Calculated properties

r2SCAN+rVV10 run on Be5Cd2Hg3Te10 (Pna2_1, #33) finished: bulk elastic modulus = 51 GPa